Calculated properties

transition-state theory on HSE06-D3(BJ)//r2SCAN+rVV10 predicts that the reaction O-H* + Hf(NEtMe)4 → O-Hf(NEtMe)3* + HNEtMe (Hf(NEtMe)4 = tetrakis(ethylmethylamido)hafnium) at a full inhibitor layer of trimethoxy(propyl)silane (bound by Si(nPr)(OMe)3 + H* → SiC5H13O2* + CH4O; 2.5 per nm²), less one molecule per cell, on amorphous HfO$_{2}$ with 6.7×10¹⁴ OH/cm² (surface cell area 1.19 nm², p = 10 Pa) (remark: not checked against measurements; crowded by its periodic images; one patch of a glass that a learned potential made; with estimated vibrations) has an Arrhenius activation energy E$_{a}$ with the adsorbed state as initial state, T = 250 °C of 1.37 eV and a common logarithm of the forward reaction rate coefficient (per second, from the adsorbed state) at 250 °C of -3.1. transition-state theory on r2SCAN+rVV10 gives the reaction AcOH → OAc* + H* (by O-H scission, with further changes of bonds; AcOH = acetic acid) on bare C54-TiSi2(001) (1.57 nm² cell, gas at 10 Pa) (remark: this method missed its lab check on sticking probabilities; includes a rearrangement of the surface; other bonds change too; the slab has a lower form) an Arrhenius activation energy E$_{a}$ with the adsorbed state as initial state, T = 250 °C of 0.72 eV, a log₁₀ of the Arrhenius prefactor for the surface reaction starting from the adsorbed state, in s⁻¹, at 250 °C of 13.0 and a common logarithm of the forward reaction rate coefficient (per second, from the adsorbed state) at 250 °C of 6.1. transition-state theory on HSE06-D3(BJ)//r2SCAN+rVV10 predicts that the reaction C3H9OSi* + H2O → C3H10OSi + OH* at a full inhibitor layer of (dimethylamino)trimethylsilane (bound by SiMe3(NMe2) + H* → SiC3H9* + C2H7N; 2.7 per nm²) on amorphous Al$_{2}$O$_{3}$ with 7.2×10¹⁴ OH/cm² (surface cell area 1.11 nm², p = 10 Pa) (remark: r2SCAN+rVV10 missed its lab check on layers' densities and losses; a higher saddle may lie on the way; one patch of a glass that a learned potential made; other bonds change too; the slab has a lower form) has an Arrhenius activation energy E$_{a}$ with the adsorbed state as initial state, T = 250 °C of 1.25 eV, a common logarithm of the forward reaction rate coefficient (per second, from the adsorbed state) at 250 °C of 0.6, a log10 of the back-reaction rate constant in s⁻¹ at 250 °C of 5.7 and a decadic logarithm of the reaction probability per incident molecule at 250 °C of -9.9. transition-state theory on r2SCAN+rVV10 gives the reaction N-H* + MoO2Cl2 → N-MoO2Cl* + HCl at a full inhibitor layer of phenol (bound by phenol → C6H5O* + H*; 1.7 per nm²) on a-Si$_{3}$N$_{4}$ with 4.3 NH$_{2}$/nm² and 4.3 NH/nm² (surface cell area 1.16 nm², p = 10 Pa) (remark: not checked against measurements; its edge-sharing tetrahedra may be unusually reactive; one patch of a glass that a learned potential made; the slab has a lower form; with estimated vibrations) an Arrhenius activation energy E$_{a}$ with the adsorbed state as initial state, T = 400 °C of 1.25 eV, a log₁₀ of the Arrhenius prefactor for the surface reaction starting from the adsorbed state, in s⁻¹, at 400 °C of 13.2, a common logarithm of the forward reaction rate coefficient (per second, from the adsorbed state) at 400 °C of 3.8, a log10 of the back-reaction rate constant in s⁻¹ at 400 °C of 10.6, an E$_{a}$ for desorption of the gaseous product (Arrhenius, 400 °C) of 0.46 eV and a log10 of the pre-exponential of the product desorption step in s⁻¹ at 400 °C of 15.2. transition-state theory on r2SCAN+rVV10 predicts that the reaction MoCl5 → MoCl4* + Cl* at a full inhibitor layer of 3-hexyne (bound by hexyne → C6H9* + ½ H2; 3.0 per nm²), less one molecule per cell, on bare Pt(111) (1.67 nm² cell, gas at 10 Pa) (remark: not checked against measurements; an unconfirmed saddle; with estimated vibrations) has an Arrhenius activation energy E$_{a}$ with the adsorbed state as initial state, T = 400 °C of 0.65 eV, a log₁₀ of the Arrhenius prefactor for the surface reaction starting from the adsorbed state, in s⁻¹, at 400 °C of 13.2, a common logarithm of the forward reaction rate coefficient (per second, from the adsorbed state) at 400 °C of 8.4, a log10 of the back-reaction rate constant in s⁻¹ at 400 °C of 9.8 and a log10 of the one-way (forward) rate per site in s⁻¹ at 400 °C, with no reverse reaction of 4.1. transition-state theory on optB88-vdW//r2SCAN+rVV10 predicts that the reaction CoCp2 → C10H9Co* + H* (by C-H scission; CoCp2 = bis(cyclopentadienyl)cobalt) on bare Ru(0001) (1.01 nm² cell, gas at 10 Pa) (remark: r2SCAN+rVV10 missed its lab check on sticking probabilities) has an Arrhenius activation energy E$_{a}$ with the adsorbed state as initial state, T = 250 °C of 0.18 eV, a common logarithm of the forward reaction rate coefficient (per second, from the adsorbed state) at 250 °C of 10.4, a log10 of the back-reaction rate constant in s⁻¹ at 250 °C of 5.6 and a decadic logarithm of the reaction probability per incident molecule at 250 °C of 0.0. transition-state theory on optB88-vdW//r2SCAN+rVV10 gives the reaction O-H* + Ru(tmm)(CO)3 → O-Ru(CO)3(tmm·H)* (Ru(tmm)(CO)3 = tricarbonyl(trimethylenemethane)ruthenium) at a full inhibitor layer of acetic acid (bound by AcOH + OH* → C2H3O2* + H2O; 5.7 per nm²), less one molecule per cell, on wurtzite CoO(0001) with 5.7 bridging OH per nm² (a model of cobalt's native oxide) (1.40 nm² cell, gas at 10 Pa) (remark: not checked against measurements; a higher saddle may lie on the way; an unconfirmed saddle; this method nearly closes the oxide's gap; with estimated vibrations) an Arrhenius activation energy E$_{a}$ with the adsorbed state as initial state, T = 250 °C of 1.42 eV, a common logarithm of the forward reaction rate coefficient (per second, from the adsorbed state) at 250 °C of -1.2 and a decadic logarithm of the reaction probability per incident molecule at 250 °C of -11.5. transition-state theory on rev-vdW-DF2//r2SCAN+rVV10 predicts that the reaction [C4H11O2Si]* + Mo(CO)6 → [C4H11O2Si]Mo(CO)5* + CO at a full inhibitor layer of butyltrihydroxysilane (bound by Si(nBu)(OH)3 + H* → SiC4H11O2* + H2O; 2.8 per nm²), less one molecule per cell, on amorphous SiO$_{2}$ with 4.1×10¹⁴ OH/cm² (surface cell area 1.45 nm², p = 10 Pa) (remark: not checked against measurements; one patch of a glass that a learned potential made; the slab has a lower form; with estimated vibrations) has an Arrhenius activation energy E$_{a}$ with the adsorbed state as initial state, T = 250 °C of 1.36 eV, a common logarithm of the forward reaction rate coefficient (per second, from the adsorbed state) at 250 °C of -0.5, a log10 of the back-reaction rate constant in s⁻¹ at 250 °C of 8.0 and a decadic logarithm of the reaction probability per incident molecule at 250 °C of -11.6. transition-state theory on rev-vdW-DF2//r2SCAN+rVV10 gives the reaction InMe3 → InMe2* + Me* (InMe3 = trimethylindium) at a full inhibitor layer of (dimethylamino)trimethylsilane (bound by SiMe3(NMe2) → SiC5H14N* + ½ H2; 2.0 per nm²) on clean Mo(110) (surface cell area 1.54 nm², p = 10 Pa) (remark: not checked against measurements; from a constrained structure, not a true saddle; the inhibitors move aside, over an unknown barrier; the top may be a constrained point on the way into the layer; with estimated vibrations) an Arrhenius activation energy E$_{a}$ with the adsorbed state as initial state, T = 250 °C of 0.66 eV, a common logarithm of the forward reaction rate coefficient (per second, from the adsorbed state) at 250 °C of 4.7 and a decadic logarithm of the reaction probability per incident molecule at 250 °C of -9.3. transition-state theory on HSE06-D3(BJ)//r2SCAN+rVV10 predicts that the reaction O-H* + Ru(acac)3 → O-Ru(acac)2* + Hacac (Ru(acac)3 = tris(acetylacetonato)ruthenium) on a-WO$_{3}$ with 4.1 OH/nm² (W native oxide model) (surface cell area 1.46 nm², p = 10 Pa) (remark: r2SCAN+rVV10 missed its lab check on sticking probabilities; a higher saddle may lie on the way; an unconfirmed saddle; one patch of a glass that a learned potential made) has an Arrhenius activation energy E$_{a}$ with the adsorbed state as initial state, T = 250 °C of 0.55 eV, a common logarithm of the forward reaction rate coefficient (per second, from the adsorbed state) at 250 °C of 6.9 and a decadic logarithm of the reaction probability per incident molecule at 250 °C of -0.2. transition-state theory on r2SCAN+rVV10 gives the reaction [C6H5N]H* + Mo(NtBu)2(NMe2)2 → [C6H5N]Mo(NtBu)2(NMe2)* + HNMe2 (Mo(NtBu)2(NMe2)2 = bis(tert-butylimido)bis(dimethylamido)molybdenum) at a full inhibitor layer of aniline (bound by aniline → C6H6N* + ½ H2; 2.0 per nm²) on clean W(110) (surface cell area 1.48 nm², p = 10 Pa) (remark: not checked against measurements; from a constrained structure, not a true saddle; with estimated vibrations) an Arrhenius activation energy E$_{a}$ with the adsorbed state as initial state, T = 250 °C of 0.27 eV, a log₁₀ of the Arrhenius prefactor for the surface reaction starting from the adsorbed state, in s⁻¹, at 250 °C of 9.3, a common logarithm of the forward reaction rate coefficient (per second, from the adsorbed state) at 250 °C of 6.7, a log10 of the back-reaction rate constant in s⁻¹ at 250 °C of 8.0 and a decadic logarithm of the reaction probability per incident molecule at 250 °C of -3.0. transition-state theory on r2SCAN+rVV10 gives the reaction [C6H6N]* + Ru(dmbd)(CO)3 → [C6H6N]Ru(dmbd)(CO)2* + CO (Ru(dmbd)(CO)3 = tricarbonyl(2,3-dimethylbutadiene)ruthenium) at a full inhibitor layer of aniline (bound by aniline → C6H6N* + ½ H2; 4.5 per nm²), less one molecule per cell, on clean TiN (100) facet (surface cell area 1.78 nm², p = 10 Pa) (remark: not checked against measurements; an unconfirmed saddle; with estimated vibrations) an Arrhenius activation energy E$_{a}$ with the adsorbed state as initial state, T = 250 °C of 2.35 eV, a log₁₀ of the Arrhenius prefactor for the surface reaction starting from the adsorbed state, in s⁻¹, at 250 °C of 13.1, a common logarithm of the forward reaction rate coefficient (per second, from the adsorbed state) at 250 °C of -9.6, a log10 of the back-reaction rate constant in s⁻¹ at 250 °C of 2.9 and a decadic logarithm of the reaction probability per incident molecule at 250 °C of -24.0. transition-state theory on rev-vdW-DF2//r2SCAN+rVV10 predicts that the reaction O-H* + Mo(C6H6)2 → O-Mo(C6H6)(C6H6·H)* on amorphous Ta2O5 with 4.7 OH per nm² (1.27 nm² cell, gas at 10 Pa) (remark: this method missed its lab check on sticking probabilities; a lower path may exist; one patch of a glass that a learned potential made; the slab has a lower form) has an Arrhenius activation energy E$_{a}$ with the adsorbed state as initial state, T = 250 °C of 1.10 eV, a common logarithm of the forward reaction rate coefficient (per second, from the adsorbed state) at 250 °C of 1.3 and a log10 of the back-reaction rate constant in s⁻¹ at 250 °C of 2.1. transition-state theory on HSE06-D3(BJ)//r2SCAN+rVV10 predicts that the reaction O-H* + Ru(tmm)(CO)3 → O-Ru(CO)3(tmm·H)* (Ru(tmm)(CO)3 = tricarbonyl(trimethylenemethane)ruthenium) at a full inhibitor layer of bis(dimethylamino)dimethylsilane (bound by SiMe2(NMe2)2 + H* → SiC4H12N* + C2H7N; 2.3 per nm²) on hydroxylated m-ZrO$_{2}$($\bar{1}$11) surface (4.5 bridging OH/nm²) (surface cell area 1.33 nm², p = 10 Pa) (remark: not checked against measurements; from a constrained structure, not a true saddle; other bonds change too; the reference layer relaxed to a lower form; with estimated vibrations) has an Arrhenius activation energy E$_{a}$ with the adsorbed state as initial state, T = 250 °C of 4.34 eV, a common logarithm of the forward reaction rate coefficient (per second, from the adsorbed state) at 250 °C of -28.6 and a decadic logarithm of the reaction probability per incident molecule at 250 °C of -43.2. transition-state theory on rev-vdW-DF2//r2SCAN+rVV10 predicts that the reaction O-H* + Hf(NMe2)4 → O-Hf(NMe2)3* + HNMe2 (Hf(NMe2)4 = tetrakis(dimethylamido)hafnium) on amorphous InGaZnO$_{4}$ with 6.9×10¹⁴ OH/cm² (surface cell area 1.16 nm², p = 10 Pa) (remark: this method missed its lab check on sticking probabilities; a lower path may exist; a lower, reacted state exists; one patch of a glass that a learned potential made; the slab has a lower form) has an Arrhenius activation energy E$_{a}$ with the adsorbed state as initial state, T = 250 °C of 0.70 eV, a common logarithm of the forward reaction rate coefficient (per second, from the adsorbed state) at 250 °C of 6.7, a log10 of the back-reaction rate constant in s⁻¹ at 250 °C of 5.8 and a decadic logarithm of the reaction probability per incident molecule at 250 °C of 0.0. transition-state theory on optB88-vdW//r2SCAN+rVV10 predicts that the reaction O-H* + HfCl4 → O-HfCl3* + HCl at a full inhibitor layer of aniline (bound by aniline + OH* → C6H6N* + H2O; 2.7 per nm²), less one molecule per cell, on amorphous TiO2 with 4.1 OH per nm² (1.46 nm² cell, gas at 10 Pa) (remark: not checked against measurements; one patch of a glass that a learned potential made; with estimated vibrations) has an Arrhenius activation energy E$_{a}$ with the adsorbed state as initial state, T = 250 °C of 0.76 eV, a common logarithm of the forward reaction rate coefficient (per second, from the adsorbed state) at 250 °C of 5.8, a log10 of the back-reaction rate constant in s⁻¹ at 250 °C of 12.7, an E$_{a}$ for desorption of the gaseous product (Arrhenius, 250 °C) of 0.36 eV, a log10 k$_{des}$ (k$_{des}$ in s⁻¹) for the gaseous product at 250 °C of 12.4 and a decadic logarithm of the reaction probability per incident molecule at 250 °C of 0.0. transition-state theory on r2SCAN+rVV10 gives the reaction C2H5S* + H2 → EtSH + H* at a full inhibitor layer of ethanethiol (bound by EtSH → C2H5S* + ½ H2; 6.1 per nm²) on clean Cu(111) (surface cell area 1.48 nm², p = 10 Pa) (remark: this method missed its lab check on layers' densities and losses; a higher saddle may lie on the way) an Arrhenius activation energy E$_{a}$ with the adsorbed state as initial state, T = 250 °C of 0.91 eV, a log₁₀ of the Arrhenius prefactor for the surface reaction starting from the adsorbed state, in s⁻¹, at 250 °C of 8.9, a common logarithm of the forward reaction rate coefficient (per second, from the adsorbed state) at 250 °C of 0.1, a log10 of the back-reaction rate constant in s⁻¹ at 250 °C of 9.3 and a decadic logarithm of the reaction probability per incident molecule at 250 °C of -11.4.